Relaxed structures from a DFT study of cleavage through a sheet of S on Cu sites in the (111) plane of Cu (Fm-3m); 9.04 S per nm² or 1 per 2 primitive cells of the plane, neutral cell, cut between atomic planes 2.06 Å apart

They can include metastable forms, forms that only their symmetry keeps from distorting, and reference structures, such as a clean host or a free molecule. Many lattices were held, and may come from another functional. Learned potentials proposed many of the starting structures, and made any amorphous part.

A slab (13 Cu and 1 S atoms), relaxed in r2SCAN with the first 2 atoms held:
14
Lattice="2.5267 0 0 0 4.3764 0 0 0 24.9" pbc="T T F"
Cu 1.263 0.729 12.439
Cu 2.526 2.918 12.439
Cu 1.263 0.728 6.293
Cu 2.526 2.916 6.299
Cu 2.526 1.458 8.338
Cu 1.263 3.648 8.337
Cu 1.263 2.19 10.385
Cu 2.526 4.376 10.39
Cu 2.526 1.433 14.461
Cu 1.263 3.673 14.527
Cu 1.263 2.15 16.417
Cu 2.526 4.346 16.713
Cu 2.526 2.375 18.522
S 2.526 0.2 19.149

A periodic cell of the crystal with a sheet of the guest (13 Cu and 1 S atoms), relaxed in r2SCAN with its height free:
14
Lattice="2.5267 0 0 0 4.3764 0 -1.2634 0.7294 14.675" pbc="T T T"
Cu 0 2.987 1.141
Cu 1.263 0.824 1.151
Cu 0 1.509 3.198
Cu 1.263 3.699 3.194
Cu 1.263 2.204 5.257
Cu 0 4.39 5.26
Cu 1.263 0.715 7.318
Cu 0 2.902 7.322
Cu 0 1.407 9.384
Cu 1.263 3.597 9.381
Cu 1.263 2.119 11.438
Cu 0 4.282 11.427
S 1.263 0.729 13.627
Cu 0 2.918 13.627

A periodic cell of the crystal with a sheet of the guest (13 Cu and 1 S atoms), relaxed in r2SCAN with its height free:
14
Lattice="2.5267 0 0 0 4.3764 0 -1.2634 0.7294 14.8838" pbc="T T T"
Cu 1.309 0.865 1.238
Cu 0.034 3.005 1.171
Cu 0.052 1.538 3.267
Cu 1.311 3.719 3.25
Cu 1.324 2.247 5.331
Cu 0.059 4.428 5.321
Cu 1.332 0.761 7.376
Cu 0.068 2.952 7.397
Cu 0.076 1.447 9.439
Cu 1.338 3.665 9.452
Cu 1.347 2.174 11.449
Cu 0.083 4.348 11.551
Cu 0.095 2.647 13.597
S 0.084 4.838 14.087
